At the r2SCAN meta-GGA level, Ca2FeO3Cl in P4/nmm, tetragonal ((001) in-plane biaxial strain of -1%) shows a lattice constant a of 3.797 Å, a lattice constant c of 13.89 Å, a density of 3.639 g/cm³, a mean distance to the nearest neighbour of 2.176 Å, a shortest distance from O to its first shell of neighbours of 1.890 Å and a longest distance from O to its first shell of neighbours of 1.928 Å. In the lab, unstrained Ca2FeO3Cl (P4/nmm) shows a = 3.839, c = 13.673 Å. According to GGA-PBEsol, CsRb2Au3Sb2 in R-3m, rhombohedral has a hole mass (harmonic mean over directions) of 0.413 m_e, a shear modulus (Hill average) of 9.39 GPa, a Young's modulus (Hill average) of 24.33 GPa, an elastic constant C11 of 29.76 GPa and an elastic constant C12 of 11.18 GPa. At the rev-vdW-DF2 level, Sc6AlSn in P4/mmm (+4.5% shear strain between [001] and [100]) shows a density of states within about 0.2 eV of the Fermi level of 1.722 states/eV per atom. At the GGA-PBEsol level, AgNCO in R3m, rhombohedral (lattice fixed to that of NaNCO) shows a calculated smallest direct gap of 1.679 eV. According to PET-OMat-S (machine-learned potential), ZrCrW in P-4m2, tetragonal has an elastic constant C44 of 76.67 GPa, a Poisson's ratio (Hill average) of 0.326, a longitudinal speed of sound in a polycrystal of 5.084 km/s, a transverse speed of sound in a polycrystal of 2.583 km/s and an elastic Debye temperature of 335.2 K. According to GGA-PBEsol, CsTlTaCl6 in P3m1, trigonal ((0001) in-plane biaxial strain of +1.5%) has a volume of 28.8 Å³ per atom. At the SevenNet-l3i5 (machine-learned potential) level, LuIrAl in P-62m, hexagonal (remark: doubtful: it relaxed to a cell whose proportions differ from the given one's by over 8%; without LO-TO splitting) shows a highest zone-center phonon of 324 cm⁻¹. At the r2SCAN meta-GGA level, Sc5Ag4Cd in P4/mmm, tetragonal shows a density of states within about 0.2 eV of the Fermi level of 0.753 states/eV per atom. According to PET-OMAD-S (machine-learned potential), Ge13C in Imm2, orthorhombic has a volume of 20.9 Å³ per atom. According to v2-sregTM, Ba2ZrTaO6 in Fm-3m, cubic has a density of states within about 0.2 eV of the Fermi level of 0.204 states/eV per atom. According to r2SCAN+D3(BJ), C4Cl6Ge2O4Ru in P21/c, monoclinic (at a pressure of 1 GPa) (remark: doubtful) has a hole mass (harmonic mean over directions) of 3.646 m_e. According to PET-MAD-S 1.6 (machine-learned potential), SnPb4Se5 in R-3m has a volume of 29.2 Å³ per atom. According to GW (G0W0 from HSE06), C4H4Cl2 in P-1 (at 4.5 GPa) has a calculated band gap of 4.60 eV. According to DD-PBE0, P2O3 in Cmc21 has a calculated band gap of 6.67 eV. According to MACE-MPA-0 (machine-learned potential), SrPt4Sb6 in C2/c, monoclinic has a formation energy of -0.60 eV per atom. According to GGA-PBEsol, W3Cr3C2N4 in P3m1 has a volume of 9.3 Å³ per atom. According to optB88-vdW, sodium tetraselenophosphate in Pmn21, orthorhombic has a hole mass (harmonic mean over directions) of 1.894 m_e. According to DFT-LDA, C2As2F12N2Te4 in P21/c, monoclinic (at a pressure of 1 GPa) (remark: doubtful) has a hole mass (harmonic mean over directions) of 3.682 m_e. At the GAM level, Cd4SnSe2Te3 in Imm2, orthorhombic shows a density of states within about 0.2 eV of the Fermi level of 0.174 states/eV per atom. At the r2SCAN meta-GGA level, Na5AgAs2S8 in Pm, monoclinic (uniaxially strained by -1.5% along [010]) (remark: doubtful) shows a hole mass (harmonic mean over directions) of 1.376 m_e. According to GGA-PBEsol, CrVMoN3 in P3m1, trigonal (remark: doubtful) has a bulk modulus of 314 GPa. At the r2SCAN meta-GGA level, Au2Cu3NiSn2 in Amm2 shows a bulk modulus of 119 GPa. At the HSE06 hybrid DFT level, CdZn6Se7 in R3m, rhombohedral ((0001) in-plane biaxial strain of +1.5%) shows a calculated smallest direct gap of 1.911 eV, a hole mass (harmonic mean over directions) of 0.446 m_e, an energy relative to the unstrained cell of 3.865 meV/atom and a mean in-plane stress, positive in tension of 1.693 GPa. According to vdW-DF2, HfZr2S2Se4 in P3m1 has a calculated smallest direct gap of 0.933 eV. At the DFT-LDA level, Au5CoNi2 in I4/mmm, tetragonal (remark: doubtful: it includes the strain energy of another functional's geometry) shows a formation energy of 0.19 eV per atom. At the GGA-PBEsol level, Fe3Pt2Ni3 in P-4m2, tetragonal shows a formation energy of -0.13 eV per atom. According to r2SCANh, Cs2Ag2HfS4 in C222, orthorhombic (lattice fixed to that of Cs2Na2HfS4) has a calculated band gap of 2.74 eV. According to GGA-PBEsol, MnFeNi4Ga2 in P4/mmm, tetragonal (uniaxially strained by +3% along [001]) has a density of states within about 0.2 eV of the Fermi level of 0.655 states/eV per atom, a spin polarisation near the Fermi level of -45.77 %, a largest spin moment on one atom of 3.167 μB, an energy relative to the unstrained cell of 2.511 meV/atom and a uniaxial stress, positive in tension of 2.909 GPa. At the PET-MAD-S 1.6 (machine-learned potential) level, ordered ZnHf0.5Zr0.5N2 in P2/m, monoclinic shows a volume of 11.1 Å³ per atom. According to r2SCAN meta-GGA, HfNi6Ge6 in P6/mmm has a volume of 13.2 Å³ per atom. At the rev-vdW-DF2 level, TaPCl in Cm shows a volume of 19.0 Å³ per atom. At the PBEsol+DMFT level, CrCo2Ni9 in P4/mmm shows a largest lasting moment of a d shell in the paramagnet of 1.856 μB, a largest instantaneous moment of a d shell of 2.702 μB and a mass enhancement of the quasiparticles of 3.033.